DFT results

At the AM05 level, TaNbSiGe [No. 25] (external pressure of 10 GPa) shows a density of electronic states g(E) within roughly 0.2 eV on either side of the Fermi level of 0.353 states/eV per atom.